First-principles data

Crystal & System & Functional & Remark & Stable defect charge at E_F − E_V = 0, with E_V that of Si [e] & q at E_F = E_CBM of Si [e] \\
\hline
interstitial H near the interface of SiO2 on Si(001) under 1.5% biaxial compression & 5.7 Å into the amorphous SiO2 from interface 1, bonded to 1 O at charge +1, bonded to 1 Si at charge -1 & HSE06 & one site in one model; shallow levels aren't counted & 1 & -1 \\